Simulation summary

Formula  System  Functional  Remark  Result
aniline adsorbed on α-cristobalite SiO2(101) with 4.9 Si-CH3 per nm²  molecular adsorption, coverage 0.61 nm⁻²  r2SCAN+rVV10  -  deformation energy of the surface 0.05 eV; E_def(adsorbate) 0.01 eV; ΔE_int of the deformed adsorbate and slab -0.59 eV; non-local dispersion part of the adsorption energy -0.30 eV
CHF3 adsorbate on OH/NH-terminated β-Si3N4(0001) (6.0 OH nm⁻², 6.0 NH nm⁻²)  molecular adsorption, coverage 0.67 nm⁻²  r2SCAN+rVV10  the surface is metastable, as it has a lower form  deformation energy of the surface 0.02 eV; E_def(adsorbate) 0.01 eV; ΔE_int of the deformed adsorbate and slab -0.39 eV; non-local dispersion part of the adsorption energy -0.17 eV; change in zero-point energy upon adsorption 0.02 eV; top harmonic vibrational wavenumber of the adsorbate 3140 cm⁻¹
C2H4 on O-terminated TiN(111), with 1 ML O in the next-layer N sites and 1/3 of the O atoms capped by H  molecular adsorption, coverage 1.08 nm⁻²  r2SCAN+rVV10  an idealized termination  deformation energy of the surface 0.01 eV; E_def(adsorbate) 0.00 eV; ΔE_int of the deformed adsorbate and slab -0.40 eV; non-local dispersion part of the adsorption energy -0.16 eV; change in zero-point energy upon adsorption 0.04 eV; top harmonic vibrational wavenumber of the adsorbate 3216 cm⁻¹
CH3F adsorbed on hydroxylated anatase TiO2(001), with 4.7 terminal OH per nm²  coverage 0.78 per nm², intact  r2SCAN+rVV10  the real surface's reconstruction is left out  deformation energy of the surface 0.02 eV; E_def(adsorbate) 0.01 eV; ΔE_int of the deformed adsorbate and slab -0.44 eV; non-local dispersion part of the adsorption energy -0.10 eV; change in zero-point energy upon adsorption 0.03 eV; top harmonic vibrational wavenumber of the adsorbate 3157 cm⁻¹
octafluorocyclobutane adsorbed on Ru(0001), with a full layer of H in fcc hollows  molecular adsorption, coverage 0.99 nm⁻²  r2SCAN+rVV10  -  deformation energy of the surface 0.00 eV; E_def(adsorbate) 0.01 eV; ΔE_int of the deformed adsorbate and slab -0.41 eV; non-local dispersion part of the adsorption energy -0.34 eV
AlCl3 on mono-Br-terminated Si(100)-(2×1), both dimer atoms carrying one Br each  molecular adsorption, coverage 0.85 nm⁻²  r2SCAN+rVV10  -  deformation energy of the surface 0.06 eV; E_def(adsorbate) 0.16 eV; ΔE_int of the deformed adsorbate and slab -0.75 eV; non-local dispersion part of the adsorption energy -0.27 eV; change in zero-point energy upon adsorption 0.01 eV; top harmonic vibrational wavenumber of the adsorbate 590 cm⁻¹
O3 on fluorinated m-HfO2(001) (7.6 bridging F/nm²)  molecular adsorption, coverage 0.95 nm⁻²  r2SCAN+rVV10  one of several forms of this termination; the surface is metastable, as it has a lower form  deformation energy of the surface 0.10 eV; E_def(adsorbate) 0.01 eV; ΔE_int of the deformed adsorbate and slab -0.90 eV; non-local dispersion part of the adsorption energy -0.22 eV; change in zero-point energy upon adsorption 0.05 eV; top harmonic vibrational wavenumber of the adsorbate 1225 cm⁻¹
tricarbonyl(2,3-dimethylbutadiene)ruthenium adsorbed on bare Mo(110)  coverage 0.89 per nm², intact  r2SCAN+rVV10  at best metastable, as a reacted form is lower in r2SCAN+rVV10  deformation energy of the surface 0.81 eV; E_def(adsorbate) 4.88 eV; ΔE_int of the deformed adsorbate and slab -11.30 eV; non-local dispersion part of the adsorption energy -1.09 eV